formula	space group	case	method	result
MgZnSe₂	P3m1	-	mTASK	conduction-band effective mass 0.21 m0
CsRbThBaS₄	P2/m	-	LDA+SOC	computed VBM–CBM gap 2.06 eV
LiThNSe	R-3m	-	WC	computed Eg^dir 1.845 eV
Zn3S2Se	Imm2	-	DFT-r2SCAN	formation energy from the elements -0.94 eV atom⁻¹
Cd3HgS2Te2	P3m1	-1% uniaxial strain along [0001]	DFT-HSE06	computed VBM–CBM gap 0.28 eV
Ga₃AlAs₂Sb₂	R3m	-	DFT-r2SCAN	lowest zone-center optical phonon frequency (negative if imaginary) 42.17 1/cm
Cs₂AgIrCl₆	P-3m1	-	MS-PBEl	conduction-band effective mass 1.80 m0
Tl₄H₂SeSBr₂	Pm	-	DFT-r2SCAN	formation energy from the elements -0.59 eV atom⁻¹